crystal, symmetry, case, functional, remark, result, experimental value
Cd2ZnS2Se, P3m1, "+2.25% biaxial strain parallel to (0001), zero out-of-plane strain", PBEsol, -, "hole mass (harmonic mean over directions) 0.285 m_e; energy relative to the unstrained cell 8.492 meV/atom; mean in-plane stress, positive in tension 2.683 GPa", -
PbMn3V4O12, Im-3, -, PW91, doubtful: it includes the strain energy of another functional's geometry, formation energy -1.96 eV per atom, -
CdCu, Amm2, -, r2SCAN, -, density of states within about 0.2 eV of the Fermi level 0.305 states/eV per atom; mean Fermi velocity 12.81 10⁵ m/s, -
Na4AlVO6, F222, -, PBE, -, formation energy -2.10 eV per atom, -
VMoN2, P4/mmm, external pressure of 9 GPa, revTPSS, doubtful, net magnetic moment 0.12 μB per atom, -
SnGeSeS3, P1, -, PBEsol, -, lattice constant a 5.685 Å; lattice constant b 5.787 Å; lattice constant c 6.229 Å; density 3.861 g/cm³; mean distance to the nearest neighbour 2.286 Å; shortest distance from Sn to its first shell of neighbours 2.422 Å, -
Nb2CN, Imma, -, PBEsol, -, formation energy -0.95 eV per atom, -
NbVO5, Cm, "biaxial ε_∥ = -1.2%, (001) plane", PBE, -, mean electron effective mass 1.52 electron masses, -
LaAgO2, R-3m, external pressure of 2.5 GPa, HSE06@PBE, "doubtful: the step to a band edge, which was taken from another method's bands, may not hold here", calculated band gap 4.32 eV, -
AgPbAs, P42/mmc, external pressure of 3 GPa, PBEsol, doubtful, density of states within about 0.2 eV of the Fermi level 0.271 states/eV per atom, -
Cs2NiO2, I4/mmm, lattice parameters set to Rb2NiO2 values, PBEsol, -, mean distance to the nearest neighbour 2.153 Å; mean distance from the Cs site to its 5 nearest neighbours 2.920 Å, -
CdO (cadmium(II) oxide), Fm-3m, -, PBEsol, -, longitudinal speed of sound in a polycrystal 5.066 km/s; transverse speed of sound in a polycrystal 2.426 km/s; elastic Debye temperature 345.4 K, "Debye temperature = 255 K (NaCl structure, diffraction, neutral-atom scattering factors, X-ray Debye-Waller factors)"
SnWO5, Pm, +0.75% biaxial strain in the (010) plane, PBE0@PBE, -, calculated band gap 3.03 eV, -
Ga2Sb2SeS2Te3, -, freestanding sheet, PBE, -, mean distance to the nearest neighbour 2.679 Å; height between the outermost atoms 7.281 Å; lattice constant a 3.904 Å; lattice constant b 6.995 Å; mean distance from the Ga site to its 6 nearest neighbours 2.793 Å, -
NaLaSeTe, R3m, -, PET-MAD-S 1.6 (machine-learned potential), without LO-TO splitting, highest zone-center phonon frequency 163 cm⁻¹, -
SnSi4Ge5, Imm2, "+2% biaxial strain in the (001) plane, other dimensions held", r2SCAN, -, calculated band gap 0.48 eV, -
SnSi7C8, Pm, "biaxial ε_∥ = +1.5%, (001) plane", PET-OMAD-S (machine-learned potential), -, volume 11.3 Å³ per atom, -
ScCu2AlO4, P-3m1, lattice parameters set to ScCu2GaO4 values, LDA+U, -, calculated smallest direct gap 2.697 eV, -
NbS2 (niobium disulphide), P-3m1, "biaxial ε_∥ = +2%, (0001) plane", PBE+D3(BJ), -, strain normal to the (0001) plane -0.766 %, -
Sn3N4 (tin(IV) nitride), I-43d, -, PET-OMat-S+D3(BJ) (machine-learned potential), -, bulk modulus 71 GPa, "Sn3N4 (γ, spinel, Fd-3m): bulk modulus = 149 GPa (equation of state)"
In7P5As2, C2, "C2 configuration, 43% heteroatomic pairs", r2SCAN, -, calculated smallest direct gap 0.741 eV, -
NiAl2, I4/mmm, -, r2SCAN, -, density of states within about 0.2 eV of the Fermi level 0.260 states/eV per atom; mean Fermi velocity 7.921 10⁵ m/s, -
In4GaSb5, R3m, uniaxial [11-20] strain of +0.5%, PBE, "doubtful: the k-mesh, or the interpolation on it, may be too coarse", density of states within about 0.2 eV of the Fermi level 0.031 states/eV per atom, -
B2 sodium iodide, -, -, PBE, -, mean electron effective mass 0.25 electron masses, -